DFT results

r2SCAN+rVV10//rev-vdW-DF2 run on HCOO adsorbed on Mo(110) precovered with 2.7 CH2CHCH2 per nm², 1.12 nm² cell (remark: the same calculation in rev-vdW-DF2 missed its lab check on clean surfaces) finished: formation energy (against H2O(g), CH4(g) and H2(g)) = -0.09 eV, change in adsorption energy from the clean surface (positive if weaker) = 0.02 eV